First-principles data

1. orthorhombic Cu2 Mg1 S4 Si1 (#31), Cl_S (site 2 of 3), 1 in 16: r²SCAN cell spin magnetic moment 1 μB, maximum site-projected spin moment 0.281 μB
2. monoclinic ordered AgTe0.5SSe0.5 (#9), neutral V_Ag (next to 3 S and 1 Se), 48-atom cell: r²SCAN mean radial shift ⟨Δr⟩ of the defect's first neighbours (negative if inward) -0.035 angstrom, largest displacement of a host atom 0.123 angstrom
3. SrCaCu2As2 (P-3m1), (11-20) surface, 8.3 Å film: PBEsol E_surf 1.0 J m⁻²
4. orthorhombic Cr2 Pt8 V1(001) surface (#71), 17.3 Å film: vdW-DF2 (remark: doubtful: it includes the strain energy of another functional's geometry) E_surf 1.3 J m⁻²
5. NbW4 (C2/m), (110) surface, 12.7 Å film: HSE06 (remark: doubtful: it includes the strain energy of another functional's geometry) E_surf 3.9 J m⁻²
6. cubic Ge1 Pt7 (#225), neutral V_Pt (next to 2 Ge and 10 Pt), 32-atom cell: vdW-DF-cx DOS within ~0.4 eV of E_F 0.938 states/eV per atom
7. monoclinic ordered ZrSe0.5S0.5 (#7): HSE06 (remark: doubtful: it includes the strain energy of another functional's geometry) enthalpy of mixing ΔH_mix from the I41md end members ZrS and ZrSe 25.79 meV/atom
8. Ag2CdGeTe2S2 (C2): PBEsol V/N 26 Å³/atom
9. BaAgSn (P4/nmm), (100) surface, 12.2 Å film: r2SCAN+SOC (remark: doubtful) DOS within ~0.2 eV of E_F 0.485 states/eV per atom
10. TiCoNiZn (F-43m), neutral Ti-on-Co antisite, 32-atom cell, from the pure elements: PBEsol defect formation energy 1.3 eV
11. orthorhombic Ag1 Al8 Ni6 Pt1 (#65): r²SCAN lattice parameter a 5.801 angstrom, unit-cell parameter b 24.29 angstrom, c-axis lattice parameter 2.859 angstrom
12. orthorhombic PtSi (Pnma): SCAN DOS within ~0.4 eV of E_F 0.215 states/eV per atom